DFT results

1T-NiTe2 in P-3m1; PBEsol; lattice constant a: 3.852 Å; lattice constant c: 5.110 Å [measured: a = 3.869, c = 5.308 Å (melonite, cadmium iodide type)]
NiFe intermetallic in P-6m2, no. 187; PBEsol; lattice constant a: 2.472 Å; lattice constant c: 4.057 Å; density: 8.858 g/cm³; mean distance to the nearest neighbour: 2.472 Å; shortest distance between two atoms: 2.472 Å [measured: NiFe (tetrataenite, P4/mmm): density = 8.275 g/cm³ (calculated from cell)]
monoclinic NaOH in P21/m, no. 11; PBEsol; lattice constant a: 3.405 Å; lattice constant b: 3.371 Å; lattice constant c: 5.681 Å
Zn2PBr in R3m, no. 160, sheet, N = 3 layers; PBE+rVV10L; work function: 4.14 eV
Fe3Ni2 intermetallic in C2/m, no. 12, (100) face, thickness t = 17.0 Å; PBEsol; net magnetic moment: 1.79 μB per atom
Ni3Al2 intermetallic in P4/mmm, no. 123, palladium substitutional on nickel (next to 4 Al and 10 Ni), 1-in-24 replacement; r2SCAN (remark: doubtful: it includes the strain energy of another functional's geometry); substitution energy: -0.15 eV
ordered In0.5Ga0.25Al0.25Sb0.75As0.25 in Pm, no. 6; LDA; calculated band gap: 0.00 eV
calcium magnesium antimonide CaMg2Sb2 in P-3m1, no. 164, (10-11) face, thickness t = 10.6 Å; PBE+D3 (remark: doubtful: it includes the strain energy of another functional's geometry); surface energy: 0.90 J/m²
CaZrSb2 in R-3m, (11-20) surface, 8.4 Å film; SevenNet-0 (machine-learned potential); surface energy: 0.73 J/m²
wurtzite SnC in P63mc, no. 186, (10-10) face, H-terminated 9.2 Å slab; PW91; electron affinity: 2.34 eV
AlGa3N3As in P3m1, no. 156; PBEsol; lattice constant a: 3.329 Å; lattice constant c: 22.66 Å
MoMn in Cmmm; PBE (remark: doubtful: it includes the strain energy of another functional's geometry); formation energy: 0.14 eV per atom